| Formula | Symmetry | System | Method | Result |
|---|---|---|---|---|
| trigonal Ga2LaMgNi2 | P-3m1 | +2.4% biaxial strain in the (0001) plane, other dimensions held | PBEsol | DOS near E_F (about ±0.2 eV) 0.658 states/eV per atom; energy relative to the unstrained structure 13.41 meV/atom; avg. in-plane stress (+ = tension) 5.159 GPa |
| cubic CoGeIrSc | F-43m | at 10 GPa | optB88-vdW | DOS near E_F (about ±0.2 eV) 0.327 states/eV per atom; mean carrier speed at the Fermi energy 4.320 10⁵ m/s; degree of spin polarisation around E_F 84.04 %; highest spin moment of any atom 0.913 μ_B |
| hexagonal AsC2Hf4S | P-6m2 | +1% uniaxial strain along [0001], other dimensions held | PBEsol | DOS near E_F (about ±0.2 eV) 0.323 states/eV per atom; energy relative to the unstrained structure 1.370 meV/atom; axial stress under uniaxial loading (tensile positive) 3.199 GPa |
| orthorhombic Co6IrRu | Pmm2 | - | BEEF-vdW | DOS near E_F (about ±0.2 eV) 1.121 states/eV per atom; degree of spin polarisation around E_F -10.74 %; highest spin moment of any atom 1.665 μ_B |
| monoclinic Co2Fe3Mn2 | Cm | +1.8% shear strain between [010] and [001] | HSE12 | DOS near E_F (about ±0.2 eV) 0.219 states/eV per atom; degree of spin polarisation around E_F -15.25 %; highest spin moment of any atom 3.671 μ_B |
| Ru2Co3Ag3 | Pmm2 | - | HSE12 | DOS near E_F (about ±0.2 eV) 0.233 states/eV per atom; degree of spin polarisation around E_F -18.65 %; highest spin moment of any atom 2.362 μ_B |
| hexagonal RuSc6Se2 | P-62m | at 12 GPa | AM05 | DOS near E_F (about ±0.2 eV) 0.893 states/eV per atom |
| orthorhombic CoNiPtSi3 | Pmm2 | - | HSE06 | DOS near E_F (about ±0.2 eV) 0.379 states/eV per atom |
| trigonal AgIr2Rh3 | P3m1 | on the lattice of Ir2Co3Ag | optB88-vdW | DOS near E_F (about ±0.2 eV) 1.126 states/eV per atom |
| orthorhombic PdSn | - | -0.8% uniaxial strain along [010] | SOGGA | DOS near E_F (about ±0.2 eV) 0.246 states/eV per atom |
| hexagonal GaIrTi | P63/mmc | - | PBEsol | DOS near E_F (about ±0.2 eV) 0.560 states/eV per atom; VRH shear modulus G 55.55 GPa; Young's modulus E in the Hill approximation 152.7 GPa; c11 347.6 GPa; c12 194.5 GPa; c13 113.2 GPa |
| tetragonal Al4Co5Cu | P4/mmm | at 10 GPa | vdW-DF2 | DOS near E_F (about ±0.2 eV) 0.617 states/eV per atom; highest spin moment of any atom 0.001 μ_B |